First-principles data

tetragonal PtNiCu<sub>2</sub> (space group I4/mmm, No. 139), Co<sub>Ni</sub>, 1-in-8 replacement
functional: r2SCAN+rVV10
remark: doubtful: the cells may be in different spin or electronic states, so their differences needn't come from the stated change
energy of substitution: 0.08 eV

rhombohedral Y<sub>3</sub>ScO<sub>6</sub> (space group R-3, No. 148), In<sub>Y</sub>, 1-in-12 replacement
functional: PBEsol
energy of substitution: 5.41 eV

Au3Cu (space group Pm-3m), Fe substituting for Cu, 1 in 8
functional: PET-OMat-S (machine-learned potential)
energy of substitution: 0.72 eV

orthorhombic MoP<sub>2</sub> (space group Cmc2<sub>1</sub>, No. 36), Br<sub>P</sub> (4-fold site), 1-in-24 replacement
functional: PET-OMat-S (machine-learned potential)
energy of substitution: 2.24 eV

hexagonal Ti<sub>4</sub>N<sub>2</sub>PSb (space group P-6m2, No. 187), C<sub>P</sub>, 1-in-4 replacement
functional: HSE06
remark: doubtful: it includes the strain energy of another functional's geometry
energy of substitution: 2.45 eV

Cu3PSe4 (space group Pmn21), Mn substituting for Cu (site 2 of 2), 1 in 12
functional: r2SCAN
energy of substitution: -0.31 eV

Mg2Zn3Se2Te3 (space group Cm), Al substituting for Zn (site 1 of 3), 1 in 9
functional: PBEsol+D3
remark: doubtful: it includes the strain energy of another functional's geometry
energy of substitution: 0.69 eV

tetragonal Pd<sub>5</sub>InSe (space group P4/mmm, No. 123), Sn<sub>In</sub>, 1-in-4 replacement
functional: SG4
energy of substitution: -0.08 eV